Computed values

LaCu2 (P6/mmm) | LDA | density of states within about 0.2 eV of the Fermi energy 0.590 states/eV per atom | ⟨v_F⟩ 5.549 10⁵ m/s
Ba2HfO6V (P4/mmm), at the lattice parameters of Ba2TiVO6 | rSCAN | density of states within about 0.2 eV of the Fermi energy 0.195 states/eV per atom | spin polarization near E_F 100 % | maximum spin magnetic moment on a single atom 1.002 μ_B